| Compound | Space group | Method | DOS within ~0.4 eV of EF [states/eV per atom] |
|---|---|---|---|
| Ba1 In6 Ir4 | I-42m | r²SCAN | 0.625 |